Formula & Space group & System & Functional & Remark & Seebeck coefficient at 900 K (doping 1e+18 per cm³) [μV/K] & Seebeck coefficient at 900 K (doping 1e+19 per cm³) [μV/K] & Seebeck coefficient at 900 K (doping 1e+20 per cm³) [μV/K] & Seebeck coefficient at 900 K (doping 1e+21 per cm³) [μV/K] \\
\hline
Sn$_{3}$TeS$_{8}$ & R$\bar{3}$m & holes & r2SCAN+SOC & The undoped crystal's own electrons and holes change the coefficient by 10 μV/K or more up to 10¹⁹ per cm³ at 600 K and up to 10¹⁹ at 900 K, and the second set's often at heavier doping and lower temperature too. Those values, of which some even have their sign reversed, hang on the gap, and on giving electrons and holes the same relaxation time. r2SCAN usually makes a gap too narrow. HSE06 gives these bands a gap of 0.96 eV & -84 & 166 & 324 & 132 \\